Relaxed structures from a DFT study of Mg on Ga's site next to interstitial H in GaAs (F-43m)

They can include metastable forms, forms that only their symmetry keeps from distorting, and reference structures, such as a clean host or a free molecule. Many lattices were held, and may come from another functional. Learned potentials proposed many of the starting structures, and made any amorphous part.

A supercell with the defect (32 As, 31 Ga, 1 H and 1 Mg atoms), relaxed in r2SCAN:
65
Lattice="0 0 -11.3358 11.3362 0 0 0 -11.3362 0" pbc="T T T"
Ga 2.817 -8.51 -11.326
Ga 8.509 -2.815 -11.325
Ga 0.006 -0.005 -11.33
As 7.096 -9.962 -9.964
As 9.961 -7.097 -9.963
As 1.406 -9.924 -9.901
As 4.236 -7.073 -9.93
As 1.421 -4.25 -9.933
As 7.073 -4.236 -9.93
As 4.249 -1.424 -9.931
As 9.923 -1.405 -9.901
Ga 5.626 -8.588 -8.609
Ga 8.588 -5.625 -8.609
Ga 8.494 -11.332 -8.487
Ga 11.333 -8.494 -8.488
Ga 2.818 -5.648 -8.505
Ga 0.012 -2.832 -8.508
Ga 5.648 -2.82 -8.503
Ga 2.833 -0.013 -8.508
As 7.256 -7.255 -7.331
As 4.247 -9.929 -7.088
As 9.888 -9.888 -7.068
As 1.421 -7.086 -7.082
As 4.199 -4.201 -7.138
As 9.928 -4.246 -7.088
As 1.391 -1.391 -7.087
As 7.085 -1.421 -7.082
H 6.213 -6.214 -6.933
Ga 11.317 -11.317 -5.671
Ga 2.806 -8.532 -5.661
Ga 0.01 -5.661 -5.67
Ga 2.812 -2.812 -5.698
Ga 8.531 -2.804 -5.661
Ga 5.662 -0.01 -5.669
Ga 8.503 -8.502 -5.572
Mg 5.454 -5.454 -5.354
As 1.402 -9.943 -4.251
As 9.942 -1.402 -4.251
As 7.057 -9.93 -4.221
As 4.177 -7.209 -4.174
As 9.93 -7.057 -4.221
As 1.433 -4.257 -4.249
As 7.208 -4.176 -4.175
As 4.256 -1.433 -4.25
Ga 0.004 -8.512 -2.834
Ga 5.639 -8.532 -2.78
Ga 2.818 -5.717 -2.822
Ga 8.532 -5.637 -2.78
Ga 0.013 -2.837 -2.838
Ga 5.716 -2.817 -2.822
Ga 2.837 -0.013 -2.838
Ga 8.513 -0.003 -2.833
As 4.233 -9.949 -1.383
As 9.929 -9.928 -1.418
As 1.4 -7.096 -1.402
As 7.085 -7.085 -1.418
As 4.26 -4.26 -1.447
As 9.948 -4.232 -1.382
As 1.422 -1.422 -1.415
As 7.096 -1.4 -1.403
Ga 8.505 -8.505 -0.02
Ga 0.023 -5.657 -0.008
Ga 5.666 -5.665 -0.014
Ga 2.846 -2.848 -0.018
Ga 5.656 -0.026 -0.007

A supercell with the defect (32 As, 31 Ga, 1 H and 1 Mg atoms), relaxed in HSE06:
65
Lattice="0 0 -11.3358 11.3362 0 0 0 -11.3362 0" pbc="T T T"
Ga 2.818 -8.508 -11.328
Ga 8.508 -2.817 -11.327
Ga 0.004 -0.004 -11.333
As 7.098 -9.962 -9.963
As 9.961 -7.099 -9.963
As 1.407 -9.923 -9.904
As 4.236 -7.073 -9.93
As 1.422 -4.25 -9.93
As 7.074 -4.237 -9.93
As 4.25 -1.425 -9.929
As 9.923 -1.406 -9.904
Ga 5.627 -8.59 -8.609
Ga 8.59 -5.627 -8.608
Ga 8.497 -11.334 -8.489
Ga 11.335 -8.497 -8.489
Ga 2.821 -5.649 -8.502
Ga 0.011 -2.832 -8.508
Ga 5.65 -2.822 -8.501
Ga 2.833 -0.011 -8.508
As 7.255 -7.256 -7.332
As 4.246 -9.929 -7.088
As 9.889 -9.888 -7.069
As 1.42 -7.086 -7.083
As 4.201 -4.201 -7.135
As 9.928 -4.246 -7.088
As 1.391 -1.391 -7.088
As 7.086 -1.42 -7.082
H 6.214 -6.215 -6.93
Ga 11.318 -11.318 -5.671
Ga 2.804 -8.532 -5.663
Ga 0.01 -5.662 -5.669
Ga 2.812 -2.812 -5.698
Ga 8.532 -2.804 -5.663
Ga 5.662 -0.01 -5.669
Ga 8.503 -8.503 -5.573
Mg 5.454 -5.454 -5.347
As 1.401 -9.941 -4.251
As 1.432 -4.255 -4.251
As 4.255 -1.432 -4.251
As 9.941 -1.401 -4.251
As 7.057 -9.928 -4.223
As 4.174 -7.21 -4.173
As 9.928 -7.056 -4.223
As 7.21 -4.174 -4.173
Ga 0.003 -8.51 -2.834
Ga 5.639 -8.533 -2.78
Ga 2.817 -5.713 -2.823
Ga 8.533 -5.639 -2.779
Ga 0.012 -2.836 -2.837
Ga 5.713 -2.817 -2.823
Ga 2.836 -0.011 -2.837
Ga 8.51 -0.003 -2.834
As 4.234 -9.949 -1.382
As 9.926 -9.926 -1.42
As 1.4 -7.095 -1.404
As 7.085 -7.085 -1.417
As 4.259 -4.259 -1.445
As 9.949 -4.233 -1.382
As 1.421 -1.421 -1.415
As 7.094 -1.4 -1.404
Ga 8.504 -8.505 -0.019
Ga 0.025 -5.659 -0.006
Ga 5.666 -5.666 -0.012
Ga 2.846 -2.847 -0.016
Ga 5.658 -0.026 -0.005

A supercell with the defect (32 As, 31 Ga, 1 H and 1 Mg atoms), relaxed in PBEsol:
65
Lattice="0 0 -11.3358 11.3362 0 0 0 -11.3362 0" pbc="T T T"
Ga 2.813 -8.51 -11.323
Ga 8.509 -2.812 -11.323
Ga 0.002 -0.002 -11.333
As 7.099 -9.964 -9.963
As 9.964 -7.099 -9.963
As 1.404 -9.926 -9.898
As 4.235 -7.072 -9.933
As 1.431 -4.25 -9.925
As 7.072 -4.235 -9.933
As 4.251 -1.431 -9.926
As 9.926 -1.404 -9.898
Ga 5.626 -8.59 -8.612
Ga 8.591 -5.626 -8.612
Ga 8.497 -11.331 -8.485
Ga 11.332 -8.497 -8.485
Ga 2.829 -5.649 -8.497
Ga 0.016 -2.833 -8.507
Ga 5.65 -2.828 -8.497
Ga 2.834 -0.016 -8.507
As 7.231 -7.231 -7.335
As 4.248 -9.932 -7.09
As 9.876 -9.876 -7.063
As 1.422 -7.087 -7.082
H 6.141 -6.14 -7.057
As 4.219 -4.219 -7.118
As 9.932 -4.248 -7.09
As 1.394 -1.395 -7.082
As 7.087 -1.422 -7.082
Ga 11.314 -11.314 -5.671
Ga 2.802 -8.54 -5.666
Ga 0.011 -5.663 -5.669
Ga 2.819 -2.821 -5.692
Ga 8.54 -2.801 -5.666
Ga 5.662 -0.012 -5.669
Ga 8.484 -8.485 -5.566
Mg 5.512 -5.512 -5.353
As 1.4 -9.943 -4.25
As 7.051 -9.93 -4.218
As 4.169 -7.222 -4.17
As 9.928 -7.052 -4.218
As 1.431 -4.259 -4.248
As 7.222 -4.169 -4.17
As 4.256 -1.434 -4.248
As 9.944 -1.4 -4.249
Ga 0.002 -8.511 -2.834
Ga 5.635 -8.539 -2.772
Ga 2.82 -5.716 -2.825
Ga 8.539 -5.634 -2.771
Ga 0.012 -2.837 -2.835
Ga 5.716 -2.819 -2.825
Ga 2.837 -0.012 -2.835
Ga 8.511 -0.002 -2.834
As 4.26 -4.26 -1.451
As 4.231 -9.953 -1.373
As 9.923 -9.923 -1.418
As 1.4 -7.095 -1.403
As 7.084 -7.084 -1.419
As 9.954 -4.231 -1.371
As 1.421 -1.42 -1.414
As 7.094 -1.4 -1.404
Ga 8.502 -8.502 -0.017
Ga 0.032 -5.657 0
Ga 5.665 -5.665 -0.014
Ga 2.848 -2.847 -0.018
Ga 5.658 -0.03 0

A supercell with the defect (32 As, 31 Ga, 1 H and 1 Mg atoms), relaxed in RPBE:
65
Lattice="0 0 -11.3358 11.3362 0 0 0 -11.3362 0" pbc="T T T"
Ga 2.807 -8.507 -11.32
Ga 8.507 -2.807 -11.32
Ga 0.004 -0.005 -11.331
As 7.101 -9.965 -9.967
As 9.965 -7.1 -9.967
As 1.4 -9.925 -9.894
As 4.232 -7.069 -9.931
As 1.436 -4.251 -9.92
As 7.069 -4.233 -9.931
As 4.251 -1.436 -9.919
As 9.925 -1.401 -9.893
Ga 5.622 -8.592 -8.617
Ga 8.594 -5.621 -8.617
Ga 8.495 -11.326 -8.481
Ga 11.326 -8.496 -8.481
Ga 2.834 -5.647 -8.487
Ga 0.017 -2.832 -8.507
Ga 5.647 -2.834 -8.487
Ga 2.832 -0.016 -8.507
As 7.223 -7.222 -7.334
As 4.249 -9.932 -7.091
As 9.862 -9.863 -7.055
As 1.42 -7.086 -7.081
H 6.133 -6.132 -7.082
As 4.232 -4.232 -7.095
As 9.932 -4.247 -7.091
As 1.393 -1.392 -7.08
As 7.086 -1.421 -7.081
Ga 11.306 -11.307 -5.675
Ga 2.802 -8.539 -5.669
Ga 0.012 -5.66 -5.669
Ga 2.819 -2.821 -5.691
Ga 8.539 -2.801 -5.668
Ga 5.659 -0.013 -5.669
Ga 8.469 -8.47 -5.55
Mg 5.546 -5.545 -5.376
As 1.401 -9.944 -4.25
As 7.044 -9.93 -4.213
As 4.183 -7.218 -4.186
As 9.928 -7.044 -4.213
As 1.433 -4.256 -4.246
As 7.218 -4.183 -4.185
As 4.254 -1.434 -4.246
As 9.945 -1.401 -4.249
Ga 0.002 -8.511 -2.837
Ga 5.629 -8.538 -2.767
Ga 2.83 -5.716 -2.836
Ga 8.537 -5.629 -2.766
Ga 0.013 -2.837 -2.832
Ga 5.715 -2.829 -2.836
Ga 2.836 -0.012 -2.832
Ga 8.511 -0.002 -2.836
As 4.263 -4.263 -1.454
As 4.226 -9.953 -1.366
As 9.928 -9.928 -1.42
As 1.405 -7.093 -1.411
As 7.084 -7.085 -1.419
As 9.953 -4.226 -1.366
As 1.425 -1.426 -1.408
As 7.092 -1.405 -1.411
Ga 8.504 -8.504 -0.022
Ga 0.038 -5.656 -0.001
Ga 5.666 -5.666 -0.013
Ga 2.854 -2.853 -0.017
Ga 5.656 -0.038 -0.001
